Calculations on Mo3CoB3 [Cmcm, orthorhombic] with AM05 (remark: doubtful: it includes the strain energy of another functional's geometry) yield a formation energy of -0.6 eV per atom. Calculations on a two-dimensional structure of r-BN (1 layer) with DFT-LDA yield a formation energy of -1.5 eV per atom. With DFT-LDA, we obtain for Cd2SSe [P4/mmm, tetragonal] a formation energy of -0.5 eV per atom. With DFT-LDA, we obtain for Ga2AlPAs2 [P3m1] (remark: doubtful: it includes the strain energy of another functional's geometry) a formation energy of -0.4 eV per atom.